Q: What does DFT-r2SCAN give for hydrogen on the oxygen site in amorphous TeO₂ (mean value for the sites sampled) (remark: the same calculation in HSE06 failed its lab check; a learned potential made the glass)?
A: The (0/+) donor level above the valence band is 2.29 eV, the (-/0) acceptor level above the valence band is 1.40 eV and the (-/+) transition level above the valence band is 1.85 eV.

Q: What does r2SCAN+rVV10 give for amorphous GeAsTeSe (atomic ratio Ge:As:Te:Se = 28:41:24:7) (remark: a learned potential made the glass; its conductivities tend to be high)?
A: The minimum thermal conductivity κ_min at 300 K from the Cahill model is 0.34 W/m·K, the high-temperature amorphous limit of thermal conductivity (Cahill–Pohl) is 0.35 W/m·K, the longitudinal acoustic (LA) sound velocity vLA is 2.71 km s⁻¹ and the transverse sound velocity is 1.52 km s⁻¹.